Computed values

At the HSE06 level, AlAu₂Zr(110) surface (No. 225) (9.3 Å thick film) shows a calculated band-gap energy of 0.00 eV. According to PBEsol, Ca₄PBr₅ (No. 12) has a G_VRH of 13.42 GPa, a Young's modulus (Voigt–Reuss–Hill average) of 33.47 GPa, a νH of 0.247, a longitudinal acoustic velocity (polycrystalline average) of 3.477 km/s and a transverse wave speed cT in a polycrystalline solid of 2.016 km/s. At the r2SCAN level, Sc3Au2CuZn3 (P-62m) shows a cell parameter a of 7.052 Å, a lattice parameter c of 3.638 Å, a ρ of 8.357 g/cm3, an average nearest-neighbour interatomic distance of 2.654 Å and a smallest interatomic separation of 2.493 Å. According to PBEsol, a neutral La-on-Ru antisite (La_Ru) in double perovskite RuLa₂LiO₆ (supercell of 40 atoms) (remark: not the ground state) has a net μ_spin per cell of 7 μ_B and a largest on-site spin moment of 1.273 μ_B. According to optPBE-vdW, a neutral Au-on-In antisite (Au_In) in InZn₂Au₂ (No. 127) (supercell of 30 atoms) has a D(E) averaged from about 0.4 eV below to about 0.4 eV above EF of 0.292 states/eV per atom. At the r2SCAN level, a neutral Zr-on-Mo antisite in Zr2WMoC4 (P2/m) (32-atom cell, from the pure elements) shows an E_form of -1.84 eV. According to AM05, Li₄SO₃H₄ (No. 6) has an enthalpy of formation of -1.35 eV per atom. According to PBEsol, a neutral missing Pd atom (v_Pd) (site 1 of 4) in Pd₈YSr₃ (No. 8) (pure-element reservoirs, 36-atom supercell) has an E_form of 1.94 eV. According to Stillinger-Weber (force field), Zn₃SeTe₂ (No. 9) has a B0 of 69 GPa. At the MACE-MPA-0 (machine-learned potential) level, a neutral missing Co atom (v_Co) (site 2 of 2) in Al₄Co₃Mn (No. 123) (pure-element reservoirs, 32-atom supercell) shows an E_form of 1.23 eV. According to optB88-vdW, a two-dimensional structure of AgAuCl₄ (silver tetrachloroaurate) (No. 15) (2-layer-thick film) has a CBM depth below vacuum of 6.05 eV. According to PET-MAD-S 1.6 (machine-learned potential), Zn₃Mg₂Se₅ (No. 119) has a B0 of 55 GPa. At the EAM (force field) level, Pd₂Co₃Fe (No. 156) shows a B0 of 167 GPa. According to SevenNet-l3i5 (machine-learned potential), Al₄CuAg(112̄0) surface (No. 156) (8.5 Å thick film) has a surface energy σ of 0.88 J m⁻². At the PBEsol level, Ni₅Pt₃Mn₂ (No. 123) shows a B0 of 205 GPa. At the PBEsol level, a neutral Ba vacancy in Ba2SrZn2Ga2 (R-3m) (28-atom cell) shows a D(E) averaged from about 0.4 eV below to about 0.4 eV above EF of 0.835 states/eV per atom.